Q: What does HSE06 give for the (1 0 1) surface of silver indium aluminum selenide (Ag2InAlSe4) [I-4] (top layer Ag, then Se, from the bulk band edges)?
A: The electron affinity is 4.40 eV.

Task: estimate the r2SCAN+U result for the tavorite-type iron(III) sulfate fluoride (0 0 1) surface [C2/c] (top layer a half layer of Fe, then O, from the bulk band edges).
Answer: electron affinity 6.85 eV

Task: estimate the r2SCAN+rVV10 result for the (1-10) surface of C8H11NO7 [P-1] (ending in HO over O, from the bulk band edges).
Answer: electron affinity 3.96 eV

Task: estimate the r2SCAN+U+rVV10 result for the (114) surface of K4W2OCl10 [I4/mmm] (ending in OCl2 (out of OCl4) over Cl, from the bulk band edges).
Answer: electron affinity 4.60 eV

Task: estimate the HSE06 result for the AgCuCdSiSe4 (0 0 1) surface [I-4] (top layer Ag (out of AgCu), then 2 Se, from the bulk band edges).
Answer: electron affinity 3.93 eV

Q: What does r2SCAN+rVV10 give for the (1110) surface of mercury cadmium zinc telluride (Hg2Cd2ZnTe5) [I-4m2] (top layer Hg2Cd2ZnTe5, then Hg2Cd2ZnTe5, from the bulk band edges)?
A: The electron affinity is 4.74 eV.

Q: What does r2SCAN+U give for the (1 0 3) surface of cesium barium chromium fluoride (CsBa2Cr2F11) [I4/mmm] (top layer a half layer of F, then 2 F, from the bulk band edges)?
A: The electron affinity is 2.37 eV.

Q: What does HSE06 give for the (10-11) surface of Ba3Ho4O9 [R32] (ending in O over O and Ba, from the bulk band edges) (remark: 4f levels left out)?
A: The electron affinity is 0.72 eV.